Calculated properties

Crystal & Case & Theory & Remark & Energy of the parent bulk crystal relative to the bulk monoclinic (P21/c) phase [meV per cation] \\
\hline
a free-standing (001) film of 6 cation layers cut from tetragonal (P42/nmc) Hf0.5Zr0.5O2 & indexed on a 3.6 × 3.6 × 5.2 Å cell, Hf and Zr in alternate planes, with 3 H2O taken up on each face per 26 Å² cell & PBEsol on r2SCAN+rVV10 geometries & not checked against measurements & 106.7 \\